With GLLB-SC, we obtain for the (100) surface plane of t-ZrO2 (5.4 Å thick) a calculated band gap of 5.4 eV. Experimentally, bulk ZrO2 (tetragonal, P42/nmc) has a band gap of 5.8 eV.

With PBE, we obtain for MgZnGeO4 (Imma) a calculated band gap of 1.8 eV.

With HSE06@PBE, we obtain for ZrGeO4 (I41/a) a calculated band gap of 6.0 eV.

With LDA, we obtain for the (010) surface plane of TiCoSi (Pnma) (3.7 Å thick) a calculated band gap of 0.0 eV.